First-principles data

PBEsol on rescaled r2SCAN geometries run on Al (aluminum) in Fm3̄m, No. 225, pair of substitutional titanium (replacing aluminum) and interstitial boron atoms, cell with 108 lattice sites, defect–defect distance 4.46 Å, 1 bridging host atom, B 6-fold coordinated to Al (remark: not checked against measurements; takes r2SCAN's k-mesh correction, which is too large for this functional; the interaction reaches far, so further shells and periodic images may matter; may not be converged with the k-mesh) finished: binding energy Eb (positive values indicate an attractive interaction) = 0.067 eV
RPBE on r2SCAN+rVV10 geometries run on single In atom on suspended single-layer 1T-HfSe₂ with one V_Se in the top face (remark: the same calculation in r2SCAN+rVV10 missed its lab check) finished: Eb at the lowest-energy site, relative to the free atom (positive = bound) = 1.60 eV, transition-state energy relative to the isolated atom, for passage through the sheet = 1.38 eV, relative energy of the deepest site (zero: adatom on pristine sheet) = 0.10 eV, energy difference between the penetration transition state and an adatom on the pristine sheet, positive if the transition state is higher = 3.08 eV
RPBE on r2SCAN+rVV10 geometries run on single Pd atom on freestanding 1H-phase MoTe₂ monolayer with two Te vacancies on opposite faces at nearest sites (remark: the same calculation in r2SCAN+rVV10 missed its lab check) finished: Eb at the lowest-energy site, relative to the free atom (positive = bound) = 3.08 eV, transition-state energy relative to the isolated atom, for passage through the sheet = -1.77 eV, relative energy of the deepest site (zero: adatom on pristine sheet) = -1.32 eV, energy difference between the penetration transition state and an adatom on the pristine sheet, positive if the transition state is higher = -0.01 eV
r2SCAN+rVV10 on rev-vdW-DF2 geometries run on one Cu atom on free-standing pristine monolayer 1H-NbS2 (remark: this method missed its lab check; noisy, as this method makes the sheet falsely magnetic) finished: Eb at the lowest-energy site, relative to the free atom (positive = bound) = 3.45 eV, transition-state energy relative to the isolated atom, for passage through the sheet = -0.33 eV